Computed values

boron nitride (BN) (P-6m2, hexagonal), -2.4% biaxial strain parallel to (0001), zero out-of-plane strain | rev-vdW-DF2 | lowest zone-centre optic mode frequency (negative when imaginary): 48.91 1/cm
Ga2AsBi (P3m1) | DFT (PBEsol) | lowest zone-centre optic mode frequency (negative when imaginary): 31.40 1/cm
ordered LiCl0.5Br0.5 (R-3m, rhombohedral), shear strain of +0.75% between the [1-100] and [0001] directions | DFT (PBE) | lowest zone-centre optic mode frequency (negative when imaginary): 80.15 1/cm | relative permittivity ε_r (electronic contribution, averaged over directions): 3.198 | static refractive index n(0) averaged over directions: 1.788
PbLaV2O5 (P4/mmm, tetragonal) | CHGNet 0.3.0 (machine-learned potential) | lowest zone-centre optic mode frequency (negative when imaginary): -75.44 1/cm
Ga4P2AsSb (Cm, monoclinic) | GFN1-xTB (tight binding) | lowest zone-centre optic mode frequency (negative when imaginary): 37.63 1/cm
SbNbO4 (P21/c, monoclinic), P-1 before relaxation | r2SCAN meta-GGA | lowest zone-centre optic mode frequency (negative when imaginary): 47.39 1/cm | relative permittivity ε_r (electronic contribution, averaged over directions): 5.221 | static refractive index n(0) averaged over directions: 2.285; vs observed: SbNbO4 (stibiocolumbite, Pna21): refractive index 2.419 (single crystal, at 589 nm, middle principal value)
CdGeCl6, nanosheet, same cell size and shape as CdSiCl6 | MACE-MPA-0 (machine-learned potential) | lowest zone-centre optic mode frequency (negative when imaginary): 47.74 1/cm
xenotime YPO4 (I41/amd), +2.25% shear strain between [100] and [001] | r2SCAN meta-GGA | lowest zone-centre optic mode frequency (negative when imaginary): 115.7 1/cm